Relaxed structures from a DFT study of these cases:
- N on O's site with added H near the interface of amorphous Al2O3 on amorphous InGaZn4O7
- N on O's site near the interface of amorphous Al2O3 on amorphous InGaZn4O7

They can include metastable forms and reference structures, such as a clean host or a free molecule. Learned potentials proposed many of the starting structures, and made any amorphous part.

A periodic cell (Al52Ga11HIn11NO154Zn44, charge +6), relaxed in r2SCAN:
274
Lattice="11 0 0 0 11 0 0 0 25.5228" pbc="T T T"
Zn 3.541 4.264 0.036
O 5.456 3.702 0.118
Zn 0.577 1.266 0.176
Zn 2.447 6.828 0.187
Al 10.71 4.51 0.314
O 8.628 7.751 0.287
Zn 5.136 8.651 0.442
Ga 6.668 0.461 0.516
Zn 10.592 7.823 0.453
O 7.052 9.698 0.648
In 7.622 5.844 0.673
O 3.224 8.742 0.78
Zn 8.633 2.286 1.35
O 3.005 5.534 1.406
O 6.049 7.207 1.501
O 3.923 1.825 1.673
O 10.42 1.507 1.806
O 7.743 3.963 1.974
O 6.895 1.329 2.123
O 10.827 4.399 2.115
In 5.71 3.139 2.187
O 0.8 7.576 2.156
In 7.727 8.45 2.243
Zn 4.447 6.52 2.33
Zn 1.312 5.683 2.447
Zn 2.31 8.826 2.553
O 8.694 6.574 2.666
Zn 10.552 10.857 2.761
Ga 3.019 0.892 2.978
O 1.613 10.632 2.973
Zn 0.334 2.716 3.141
O 4.883 4.844 3.205
O 9.469 9.317 3.207
In 8.939 4.71 3.532
Zn 10.422 7.612 3.523
O 3.775 7.892 3.623
O 2.142 2.334 3.828
O 6.93 9.587 3.826
Zn 6.322 0.628 3.852
O 4.355 10.945 3.863
O 5.443 2.487 4.314
O 1.884 5.402 4.357
Zn 5.14 9.075 4.393
In 3.44 3.825 4.482
O 10.173 3.364 4.676
Zn 5.784 5.716 4.657
O 10.244 0.22 4.809
Ga 8.617 10.041 4.838
O 0.952 8.415 4.914
Zn 1.028 10.391 4.918
Zn 2.554 7.178 4.975
O 9.883 6.429 5.145
O 7.552 4.863 5.199
O 7.605 0.523 5.451
O 6.469 7.301 5.492
Zn 4.185 0.58 5.678
In 0.33 4.829 5.684
Zn 9.403 1.638 5.905
O 4.615 4.695 5.94
Ga 8.129 6.574 5.92
In 6.402 3.205 6.101
O 2.35 0.102 6.175
O 8.943 8.931 6.378
O 4.936 9.705 6.392
O 1.675 3.515 6.622
In 10.823 7.965 6.602
O 3.244 7.461 6.782
O 5.232 1.532 6.95
Zn 1.501 1.602 6.933
Zn 5.237 7.863 6.928
Zn 2.888 9.409 7.025
Zn 6.502 10.981 6.996
O 8.256 2.641 7.165
O 0.487 6.091 7.44
O 10.722 1.282 7.598
O 8.548 6.7 7.732
Zn 4.444 5.258 7.754
O 1.1 9.044 7.908
O 5.838 3.91 8.197
Zn 2.135 6.956 8.313
Ga 1.731 3.854 8.431
Zn 4.466 2.405 8.481
O 5.504 6.739 8.464
Zn 0.17 10.647 8.537
Zn 9.774 2.664 8.588
In 8.287 8.717 8.553
O 7.139 10.492 8.736
O 2.573 2.2 8.825
Zn 7.194 2.681 8.836
Zn 10.009 5.651 8.818
Zn 7.099 5.742 8.907
O 2.938 5.088 9
O 0.149 3.921 9.38
O 8.438 4.488 9.43
O 9.59 10.011 9.621
O 4.469 9.39 9.669
O 5.662 1.789 9.97
Zn 5.576 7.918 10.019
O 10.44 7.023 10.132
Zn 5.614 10.827 10.147
O 8.604 2.055 10.158
O 2.534 7.401 10.151
O 7.448 7.52 10.175
O 1.198 10.932 10.234
Ga 8.357 0.218 10.433
In 2.701 9.52 10.674
In 2.155 1.696 10.847
Zn 3.067 5.14 10.964
Ga 0.962 7.148 11.08
Ga 8.263 3.762 11.172
Zn 0.043 4.308 11.344
Zn 10.694 9.879 11.284
Ga 5.29 2.8 11.434
Zn 8.908 7.185 11.408
O 3.526 3.299 11.485
O 6.456 4.234 11.517
O 6.991 10.592 11.501
O 3.622 0.308 11.606
O 9.335 5.131 11.915
O 1.19 8.744 11.971
O 9.545 0.253 12.103
O 0.607 2.548 12.066
O 1.367 5.572 12.064
O 5.04 7.038 12.173
N 3.93 6.493 12.381
O 9.463 8.658 12.54
Ga 10.045 1.806 12.852
O 8.436 2.764 12.903
Zn 8.08 9.94 12.948
Zn 6.731 5.444 12.977
Al 4.188 0.599 13.219
O 5.515 1.882 13.178
O 3.277 6.875 13.383
H 5.533 8.016 13.617
Zn 0.079 8.758 13.651
Zn 9.584 5.735 13.792
O 7.869 6.648 13.816
Al 1.451 5.554 13.95
Zn 1.512 2.663 14.01
Ga 7.134 2.562 14.178
Zn 4.314 3.161 14.238
O 2.785 4.297 14.247
O 0.162 6.93 14.223
O 2.97 1.354 14.26
O 0.033 4.387 14.275
O 4.244 10.229 14.292
O 6.23 4.2 14.42
O 1.058 10.193 14.405
O 10.727 1.767 14.548
O 5.661 8.049 14.578
O 7.236 10.211 14.702
Al 2.627 10.582 15.229
Al 7.401 7.563 15.305
Al 0.131 0.315 15.397
Zn 3.772 7.461 15.403
Al 5.599 9.784 15.38
O 7.682 1.756 15.743
O 1.805 6.011 15.779
Al 8.022 0.05 16.044
Al 10.794 3.813 15.965
Al 0.198 6.793 16.031
O 8.974 7.96 16.006
O 9.737 10.575 16.116
O 1.506 3.261 16.232
O 4.676 3.258 16.2
Al 2.859 4.492 16.166
Al 5.989 4.758 16.166
O 4.297 5.77 16.236
O 3.006 9.046 16.215
O 6.816 6.349 16.417
O 1.507 0.538 16.451
O 10.132 5.464 16.541
O 5.34 0.129 16.62
O 6.3 8.789 16.763
O 7.519 4.119 16.933
O 0.427 8.275 16.984
Al 9.814 9.039 17.047
O 9.918 2.835 17.088
Al 4.963 1.792 17.204
Al 1.778 1.987 17.457
Al 8.079 2.51 17.488
Al 8.635 5.358 17.573
Al 2.026 8.739 17.71
O 7.725 10.852 17.779
O 3.4 1.527 17.973
O 3.028 4.494 18.015
Al 3.749 6.059 17.984
Al 6.522 7.38 17.994
Al 6.093 10.164 18.096
O 6.305 2.322 18.231
O 2.643 7.28 18.481
O 5.295 6.263 18.666
O 7.944 6.572 18.681
O 9.568 9.376 18.742
O 2.184 10.124 18.751
O 1.134 2.73 18.904
O 8.918 1.796 18.971
O 9.261 4.477 19.046
Al 10.295 2.988 19.061
O 5.958 8.705 19.143
Al 8.991 0.058 19.298
Al 3.388 0.328 19.304
O 5.149 0.091 19.384
Al 2.559 3.999 19.704
Al 5.908 2.987 19.8
O 1.201 5.277 19.957
O 0.819 8.37 20.064
Al 10.079 8.369 20.097
O 4.081 2.99 20.159
O 6.649 4.544 20.185
Al 8.352 5.503 20.215
O 10.709 0.228 20.279
Al 2.051 6.961 20.288
Al 5.383 5.744 20.367
Al 1.196 10.119 20.429
O 3.65 5.505 20.591
O 9.588 6.802 20.564
O 7.798 10.73 20.576
Al 5.074 8.522 20.664
O 2.504 0.327 20.816
O 10.557 3.044 20.9
O 3.334 8.251 20.947
Al 6.168 0.24 20.984
O 6.046 1.978 21.223
O 5.943 7.091 21.318
Al 0.524 4.455 21.367
O 9.526 9.072 21.634
Al 10.762 1.443 21.655
O 5.321 9.874 21.711
Al 4.419 2.524 21.903
O 2.157 3.779 21.891
O 8.368 5.509 22.073
O 1.833 6.576 22.092
Al 9.065 7.24 22.248
Al 8.479 10.419 22.247
O 0.986 9.98 22.364
O 9.258 1.098 22.503
Al 3.287 5.288 22.492
Al 2.386 0.252 22.602
Al 2.973 8.027 22.733
O 4.029 1.057 22.784
O 4.755 4.055 22.779
O 1.11 1.577 22.876
O 6.875 0.231 22.987
O 10.794 4.777 22.959
O 7.689 7.846 23.133
O 4.211 6.785 23.163
Al 6.002 7.182 23.207
O 10.46 7.446 23.342
O 7.564 3.333 23.415
Al 8.966 4.523 23.364
Al 10.678 9.25 23.433
Al 5.099 10.465 23.435
Al 7.912 1.609 23.532
O 3.285 9.774 23.498
Al 1.629 3.207 23.695
Al 0.825 6.298 23.655
O 9.031 9.906 23.909
Al 6.052 4.155 24.027
O 2.288 5.015 24.035
O 1.938 7.812 24.193
O 5.791 8.817 24.16
O 6.499 5.82 24.319
Al 7.783 8.857 24.629
O 3.016 2.661 24.663
Al 2.152 9.51 25.023
O 5.069 0.332 25.11
O 0.401 3.088 25.062
O 9.101 4.72 25.129
O 0.341 9.486 25.137
O 8.032 1.412 25.257
O 2.207 0.264 25.489
Al 3.641 1.307 25.517
O 0.429 6.07 25.455

A periodic cell (Al52Ga11HIn11NO154Zn44, charge +4), relaxed in r2SCAN:
274
Lattice="11 0 0 0 11 0 0 0 25.5228" pbc="T T T"
Al 3.647 1.307 0.03
Zn 3.548 4.3 0.03
O 5.473 3.729 0.134
Zn 0.597 1.287 0.208
O 8.633 7.746 0.244
Al 10.722 4.516 0.329
Zn 2.341 6.887 0.301
Zn 5.142 8.625 0.427
Ga 6.679 0.467 0.516
Zn 10.586 7.835 0.457
O 7.059 9.701 0.61
In 7.641 5.829 0.685
O 3.237 8.768 0.79
Zn 8.657 2.266 1.401
O 3.016 5.545 1.419
O 6.064 7.199 1.485
O 3.959 1.808 1.705
O 10.461 1.506 1.841
O 7.79 3.964 2.018
O 6.914 1.325 2.125
O 10.872 4.41 2.125
O 0.871 7.565 2.124
In 5.747 3.153 2.21
In 7.769 8.458 2.193
Zn 4.468 6.523 2.353
Zn 1.354 5.663 2.529
O 8.721 6.582 2.624
Zn 2.374 8.832 2.601
Zn 10.689 10.865 2.824
Ga 3.092 0.897 3.054
O 9.544 9.327 3.099
O 1.699 10.626 3.066
Zn 0.36 2.734 3.169
O 4.896 4.848 3.225
Zn 10.485 7.624 3.525
In 8.945 4.761 3.615
O 3.823 7.896 3.652
O 6.988 9.607 3.753
Zn 6.354 0.649 3.891
O 2.179 2.344 3.857
O 4.417 10.955 3.936
O 5.553 2.524 4.318
O 1.924 5.415 4.421
In 3.466 3.83 4.526
Zn 5.263 9.014 4.457
O 10.192 3.341 4.69
Zn 5.809 5.704 4.691
Ga 8.679 10.009 4.739
O 10.347 0.143 4.855
O 0.963 8.37 4.885
O 9.918 6.358 5.096
Zn 2.612 7.225 5.051
Zn 1.151 10.327 5.057
O 7.576 4.954 5.271
O 7.718 0.49 5.43
O 6.405 7.341 5.467
In 0.345 4.803 5.728
Zn 4.237 0.428 5.803
Zn 9.466 1.581 5.935
Ga 8.156 6.809 5.921
O 4.629 4.703 5.969
In 6.467 3.223 6.13
O 8.914 8.707 6.087
O 5.137 9.701 6.404
O 2.429 10.997 6.377
In 10.834 7.964 6.595
O 1.695 3.49 6.667
O 5.34 1.498 6.945
O 3.252 7.536 6.855
Zn 1.565 1.561 7.011
Zn 5.251 7.877 6.997
Zn 6.659 10.941 7.006
O 8.304 2.606 7.191
O 0.436 6.083 7.465
O 10.767 1.237 7.644
Zn 3.037 9.45 7.57
Zn 4.448 5.242 7.79
O 8.511 6.784 7.787
O 1.024 9.031 7.916
O 5.843 3.894 8.193
Zn 2.103 6.896 8.294
Zn 4.512 2.353 8.456
Ga 1.775 3.824 8.489
O 5.461 6.747 8.527
Zn 9.806 2.616 8.62
Zn 0.225 10.627 8.648
O 2.613 2.157 8.834
O 7.188 10.399 8.769
Zn 7.229 2.732 8.874
Zn 9.965 5.652 8.876
In 8.342 8.603 8.911
O 2.965 5.073 9.042
Zn 7.062 5.782 8.984
O 0.15 3.913 9.361
O 8.387 4.502 9.446
O 4.243 9.459 9.363
O 9.61 10.065 9.722
O 5.682 1.744 9.956
O 2.374 7.38 10.11
Zn 5.354 7.859 10.124
Zn 5.559 10.742 10.058
O 8.614 2.078 10.197
O 10.235 7.113 10.156
O 7.309 7.447 10.343
O 1.296 10.836 10.329
Ga 8.32 0.254 10.469
In 2.248 1.604 10.867
In 2.82 9.328 10.942
Zn 3.19 5.351 11.041
Ga 0.815 7.136 11.054
Ga 8.23 3.833 11.231
Zn 0.146 4.214 11.338
Ga 5.282 2.786 11.398
Zn 10.719 9.941 11.379
O 3.518 3.277 11.472
O 6.416 4.231 11.534
O 6.929 10.578 11.468
O 3.746 0.206 11.612
Zn 8.745 7.114 11.64
O 9.464 5.066 11.857
O 4.557 7.834 11.934
O 1.367 5.574 11.996
O 1.093 8.685 12.018
O 0.634 2.451 12.064
O 9.497 0.272 12.174
N 4.209 6.5 12.445
O 9.362 8.674 12.629
Ga 10.038 1.833 12.879
O 8.446 2.809 12.939
Zn 6.082 5.632 12.952
Zn 8.003 9.981 12.965
Al 4.233 0.572 13.237
O 5.529 1.872 13.186
O 3.218 6.775 13.473
H 5.519 8.179 13.45
O 7.817 6.441 13.6
Zn 9.614 5.592 13.741
Zn -0.001 8.731 13.7
Zn 1.545 2.678 13.945
Al 1.621 5.642 13.864
O 2.938 1.298 14.21
Ga 7.12 2.619 14.176
Zn 4.343 3.176 14.187
O 2.799 4.24 14.235
O 0.129 4.384 14.224
O 0.165 6.899 14.207
O 4.209 10.194 14.302
O 6.179 4.222 14.411
O 5.769 8.097 14.404
O 0.98 10.225 14.374
O 10.697 1.844 14.605
O 7.16 10.341 14.688
Al 7.423 7.415 15.043
Zn 3.736 7.462 15.219
Al 2.578 10.564 15.183
Al 0.092 0.346 15.395
Al 5.58 9.778 15.358
O 7.68 1.81 15.755
O 1.838 5.975 15.786
Al 10.806 3.742 15.868
O 8.822 8.059 15.874
Al 7.978 0.093 16.037
Al 0.251 6.716 15.987
Al 2.884 4.455 16.135
Al 5.952 4.798 16.133
O 9.697 10.606 16.113
O 1.513 3.244 16.231
O 4.621 3.261 16.19
O 4.304 5.777 16.197
O 2.91 9.012 16.153
O 6.789 6.393 16.303
O 1.478 0.529 16.445
O 10.103 5.448 16.457
O 5.315 0.174 16.591
O 6.02 8.8 16.79
O 7.47 4.158 16.935
O 0.347 8.22 16.944
Al 9.74 9.017 16.968
O 9.901 2.885 17.081
Al 4.936 1.807 17.182
Al 1.766 1.979 17.442
Al 8.055 2.549 17.465
Al 8.656 5.34 17.537
Al 1.967 8.722 17.651
O 7.673 10.812 17.759
Al 3.721 6.108 17.89
Al 6.501 7.405 17.905
O 3.381 1.525 17.976
O 3.035 4.524 18
Al 6.025 10.146 18.064
O 6.283 2.326 18.22
O 2.6 7.288 18.465
O 5.257 6.32 18.622
O 7.923 6.566 18.593
O 9.556 9.374 18.685
O 2.143 10.098 18.723
O 8.905 1.787 18.922
O 1.126 2.735 18.888
Al 10.287 2.989 19.028
O 9.25 4.481 19.035
Al 8.952 0.046 19.244
O 6.058 8.713 19.173
Al 3.351 0.298 19.27
O 5.106 0.06 19.372
Al 2.564 4.024 19.665
Al 5.885 3.004 19.778
O 1.196 5.274 19.967
O 4.07 3.01 20.145
O 6.624 4.568 20.147
O 0.798 8.359 20.076
Al 10.057 8.39 20.057
Al 8.321 5.521 20.175
O 10.694 0.218 20.259
Al 5.36 5.774 20.308
Al 2.058 6.966 20.279
Al 1.175 10.108 20.412
O 9.524 6.836 20.509
O 3.643 5.51 20.59
Al 5.107 8.53 20.647
O 7.795 10.76 20.564
O 2.487 0.313 20.792
Al 6.152 0.243 20.943
O 10.552 3.026 20.877
O 3.357 8.254 20.937
O 6.029 1.979 21.192
O 5.948 7.08 21.301
Al 0.533 4.419 21.362
Al 10.764 1.431 21.637
O 9.515 9.084 21.605
O 5.337 9.881 21.709
Al 4.406 2.533 21.884
O 2.167 3.767 21.9
O 8.386 5.502 22.044
O 1.853 6.587 22.09
Al 9.066 7.245 22.213
Al 8.478 10.435 22.227
O 0.979 9.987 22.35
O 9.267 1.103 22.503
Al 3.294 5.285 22.487
Al 2.385 0.249 22.581
Al 2.994 8.018 22.733
O 4.021 1.06 22.758
O 4.757 4.043 22.787
O 1.114 1.577 22.866
O 10.801 4.772 22.945
O 6.883 0.244 22.996
O 7.692 7.846 23.105
O 4.229 6.772 23.152
Al 6.012 7.169 23.188
O 10.475 7.445 23.296
O 7.572 3.331 23.412
Al 8.972 4.532 23.357
Al 10.68 9.247 23.415
Al 5.108 10.478 23.427
Al 7.931 1.609 23.547
O 3.286 9.781 23.489
Al 0.844 6.3 23.647
Al 1.645 3.203 23.703
O 9.036 9.903 23.886
Al 6.06 4.153 24.029
O 2.29 5.006 24.03
O 5.79 8.812 24.141
O 1.966 7.803 24.205
O 6.527 5.816 24.301
Al 7.78 8.858 24.599
O 3.025 2.663 24.694
Al 2.163 9.513 25.02
O 5.077 0.351 25.101
O 0.409 3.094 25.066
O 9.113 4.715 25.126
O 0.349 9.476 25.116
O 8.057 1.422 25.273
O 0.413 6.081 25.434
O 2.21 0.265 25.507

A periodic cell (Al52Ga11HIn11NO154Zn44, charge +5, net moment 1 μB), relaxed in r2SCAN:
274
Lattice="11 0 0 0 11 0 0 0 25.5228" pbc="T T T"
Al 3.639 1.295 0.027
Zn 2.557 6.753 0.043
O 2.213 0.248 0.073
O 5.477 3.723 0.132
Zn 3.557 4.233 0.086
Zn 0.574 1.26 0.177
Al 10.702 4.533 0.319
O 8.627 7.778 0.29
Zn 5.141 8.675 0.449
Ga 6.68 0.478 0.496
Zn 10.605 7.858 0.454
In 7.625 5.871 0.688
O 7.038 9.71 0.66
O 3.23 8.723 0.766
Zn 8.663 2.286 1.362
O 3.023 5.568 1.41
O 6.062 7.241 1.535
O 3.961 1.853 1.687
O 10.454 1.521 1.844
O 7.792 3.977 1.997
O 6.927 1.335 2.107
O 10.854 4.434 2.127
In 5.761 3.156 2.185
O 0.783 7.639 2.171
Zn 4.452 6.546 2.349
In 7.763 8.487 2.252
Zn 1.324 5.761 2.428
Zn 2.326 8.846 2.53
O 8.693 6.607 2.674
Zn 10.652 10.886 2.825
Ga 3.059 0.936 2.998
O 1.677 10.654 3.055
Zn 0.374 2.754 3.154
O 4.897 4.845 3.2
O 9.505 9.366 3.231
In 9.011 4.745 3.542
Zn 10.464 7.659 3.585
O 3.8 7.938 3.622
O 2.191 2.384 3.842
O 6.978 9.692 3.834
O 4.412 0.01 3.87
Zn 6.388 0.671 3.861
O 5.609 2.502 4.287
O 1.911 5.481 4.361
Zn 5.168 9.129 4.353
In 3.424 3.911 4.516
Zn 5.879 5.706 4.607
O 10.246 3.387 4.712
O 10.341 0.244 4.862
O 0.96 8.46 4.939
Ga 8.709 10.072 4.862
Zn 2.582 7.277 5.019
Zn 1.154 10.417 5.036
O 9.943 6.424 5.125
O 7.621 4.865 5.208
O 7.711 0.589 5.447
O 6.582 7.317 5.383
Zn 4.224 0.553 5.71
In 0.4 4.864 5.732
O 4.689 4.728 5.912
Ga 8.211 6.579 5.915
Zn 9.515 1.667 5.951
In 6.464 3.222 6.104
O 2.444 0.094 6.325
O 5.099 9.735 6.323
O 9.023 8.972 6.381
O 1.788 3.567 6.662
In 10.916 8.05 6.683
O 3.315 7.555 6.794
Zn 5.317 7.856 6.788
O 5.284 1.553 6.933
Zn 6.57 0.007 6.988
Zn 1.644 1.643 7.067
O 8.314 2.629 7.16
O 0.564 6.171 7.437
Zn 3.15 9.506 7.402
O 10.798 1.367 7.603
Zn 4.527 5.289 7.738
O 8.644 6.731 7.714
O 1.176 9.131 8.003
O 5.894 3.924 8.151
Zn 2.226 6.977 8.318
O 5.607 6.789 8.363
Zn 4.508 2.417 8.486
Ga 1.844 3.891 8.502
In 8.379 8.737 8.561
Zn 0.245 10.75 8.615
Zn 9.874 2.719 8.667
O 7.144 10.459 8.711
Zn 7.253 2.748 8.846
Zn 10.09 5.697 8.85
O 2.632 2.232 8.92
Zn 7.189 5.819 8.947
O 3.04 5.17 8.988
O 4.292 9.523 9.229
O 0.231 4.033 9.371
O 8.503 4.495 9.389
O 9.629 10.081 9.595
Zn 5.589 8.135 9.77
O 5.734 1.806 9.922
O 8.634 2.063 10.12
O 10.464 7.1 10.142
O 7.457 7.563 10.118
Zn 5.499 10.851 10.111
O 2.572 7.447 10.168
O 1.234 0.072 10.324
Ga 8.309 0.227 10.387
In 2.671 9.553 10.594
Zn 3.255 5.354 10.995
In 2.27 1.769 11.102
Ga 0.99 7.218 11.108
Ga 8.364 3.771 11.18
Zn 10.668 9.971 11.313
Ga 5.381 2.802 11.41
O 3.669 3.455 11.39
Zn 0.194 4.425 11.397
Zn 8.888 7.164 11.427
O 6.929 10.511 11.381
O 3.832 0.157 11.465
O 6.567 4.199 11.453
O 9.431 5.162 11.84
O 4.968 7.617 11.761
O 0.506 2.62 11.966
N 4.849 6.407 11.985
O 1.117 8.843 11.959
O 9.436 0.279 12.057
O 1.535 5.714 12.108
O 9.324 8.681 12.54
Ga 10.047 1.796 12.852
O 8.447 2.768 12.896
Zn 6.541 5.451 12.932
Zn 7.983 10.021 12.924
Al 4.16 0.579 13.145
O 5.564 1.815 13.116
O 2.883 1.723 13.448
H 5.672 8.198 13.46
Zn 10.86 8.659 13.656
Zn 9.577 5.514 13.795
O 7.888 6.491 13.752
O 2.816 7.517 13.933
Zn 1.341 2.84 14.017
Zn 4.186 3.217 14.03
Al 1.781 6.02 14.022
Ga 7.099 2.54 14.132
O 2.744 4.468 14.248
O 4.135 10.177 14.205
O 0.103 6.838 14.26
O 10.901 1.448 14.389
O 10.747 4.127 14.365
O 6.157 4.161 14.378
O 5.805 8.116 14.417
Al 2.668 9.159 14.644
O 1.082 9.859 14.558
O 7.1 10.392 14.617
Al 7.456 7.436 15.206
Zn 4.204 7.183 15.258
Al 0.222 0.132 15.446
Al 5.54 9.825 15.359
O 7.693 1.806 15.723
O 1.673 5.879 15.947
O 9.643 10.431 15.896
Al 8.009 0.084 15.962
O 8.965 7.854 16.001
O 4.527 3.151 16.062
Al 10.765 3.852 16.088
Al 5.918 4.691 16.126
Al 0.13 6.745 16.076
O 1.459 3.153 16.224
Al 2.793 4.391 16.157
O 4.252 5.608 16.26
O 6.599 6.377 16.294
O 3.217 8.729 16.28
O 5.288 0.138 16.596
O 10.091 5.459 16.669
O 6.288 8.833 16.712
O 0.917 0.478 16.94
O 7.44 4.145 16.96
O 0.416 8.27 16.963
Al 9.79 9.026 16.991
Al 4.817 1.77 17.147
O 9.828 2.898 17.185
Al 1.594 1.916 17.528
Al 7.988 2.491 17.482
Al 8.622 5.285 17.654
Al 2.06 8.674 17.657
O 7.71 10.927 17.719
Al 3.624 6.048 17.925
Al 6.429 7.389 17.913
O 3.272 1.488 17.954
O 2.996 4.444 18.022
Al 6.076 10.188 18.035
O 6.166 2.354 18.175
O 2.514 7.207 18.534
O 5.155 6.346 18.644
O 7.815 6.529 18.612
O 9.517 9.395 18.691
O 2.258 9.981 18.792
O 8.803 1.828 19.029
O 1.06 2.8 18.956
Al 10.202 2.995 19.117
O 5.94 8.733 19.105
O 9.192 4.494 19.166
O 5.125 0.104 19.346
Al 8.957 0.079 19.261
Al 3.356 0.286 19.261
Al 2.466 3.969 19.656
Al 5.803 3.01 19.758
O 1.143 5.254 20.023
O 0.741 8.345 20.124
Al 10.011 8.431 20.082
O 3.991 2.992 20.173
O 6.535 4.576 20.174
Al 8.22 5.548 20.231
O 10.69 0.212 20.263
Al 5.284 5.793 20.324
Al 1.992 6.944 20.305
Al 1.193 10.083 20.394
O 9.387 6.907 20.52
O 3.588 5.502 20.644
Al 5.042 8.552 20.625
O 7.771 10.73 20.56
O 2.467 0.34 20.782
Al 6.134 0.26 20.916
O 10.514 3.009 20.961
O 3.305 8.259 20.956
O 5.996 1.994 21.182
O 5.889 7.111 21.308
Al 0.494 4.403 21.415
Al 10.753 1.398 21.665
O 9.514 9.119 21.659
O 5.3 9.903 21.688
Al 4.383 2.538 21.897
O 2.113 3.768 21.997
O 8.339 5.527 22.085
O 1.806 6.585 22.127
Al 9.019 7.269 22.237
Al 8.43 10.438 22.243
O 0.981 9.977 22.347
O 9.24 1.088 22.508
Al 3.255 5.291 22.512
Al 2.371 0.247 22.567
Al 2.936 8.047 22.725
O 3.998 1.07 22.782
O 4.723 4.05 22.811
O 1.09 1.545 22.918
O 6.849 0.262 22.995
O 10.761 4.805 22.985
O 7.652 7.871 23.127
O 4.176 6.809 23.203
Al 5.967 7.206 23.199
O 10.419 7.465 23.332
O 7.55 3.349 23.421
Al 8.945 4.545 23.371
Al 10.642 9.274 23.397
Al 5.085 10.497 23.416
Al 7.905 1.625 23.529
O 3.266 9.797 23.506
Al 1.623 3.188 23.731
Al 0.776 6.321 23.657
O 8.995 9.923 23.916
Al 6.04 4.178 24.026
O 2.295 5.045 24.098
O 1.899 7.845 24.197
O 5.773 8.845 24.16
O 6.478 5.848 24.328
Al 7.761 8.869 24.629
O 2.994 2.65 24.716
Al 2.141 9.518 25.031
O 5.071 0.35 25.11
O 0.381 3.094 25.082
O 9.087 4.739 25.141
O 0.322 9.527 25.109
O 8.054 1.43 25.256
O 0.414 6.096 25.466
